DFT results

Task: estimate the rev-vdW-DF2 result for CN adsorbed on Ir(100).
Answer: Bader net charge Q_ads -0.70 e, work-function difference between the surface with and without the adsorbate, one adsorbate per 1.19 nm² 0.07 eV and largest harmonic frequency of the adsorbed species 1286 1/cm